## Dy4N2Te3 [P21/c]
r²SCAN+rVV10 shifted to the HSE06 gap results
remark: 4f levels left out
calculated absorption onset energy minus bandgap: 0.36 eV
energy at which direct absorption first reaches 10 per micrometre: 2.96 eV
direct-transition absorption coefficient α(589 nm): 0.00 per μm
ideal solar cell efficiency for a 0.5 μm thick absorber with direct absorption only: 10.5 %